Simulation summary

| crystal | system | functional | remark | r(Si_attacked–N_leaving) [Å] | distance of the molecule's oxygen atom from the attacked silicon atom [Å] | O–H distance (O from the molecule, H the transferred atom) [Å] | distance between the leaving-group nitrogen and the transferring hydrogen [Å] |
|---|---|---|---|---|---|---|---|
| hydrogenated amorphous SiCN with 39 atomic percent hydrogen (simulated as Si36N22C28H54) | reaction Si-N + CH3OH → Si-OCH3 + H-N of one molecule with one Si-N bond, at one 1.75 Å bond picked for a low transition state, with the attacked Si bonded to 1 H and 3 N, and the leaving N to 3 Si at angles of 113° and 122° to the bond, in the product | r2SCAN+rVV10 | the glass is a bond-switching model | 3.30 | 1.64 | 1.93 | 1.02 |
| silicon-rich hydrogenated amorphous silicon nitride (SiN:H) with 13% H (modelled as Si52N56H16) | reaction Si-N + H2O → Si-OH + H-N of one molecule with one Si-N bond, at one 1.71 Å bond picked as typical, with the attacked Si bonded to 4 N, and the leaving N to 3 Si at angles of 105° and 117° to the bond, in the product | r2SCAN+rVV10 | the glass is a bond-switching model; other bonds change too; the attacked bond doesn't fully break | 1.83 | 1.82 | 3.01 | 1.04 |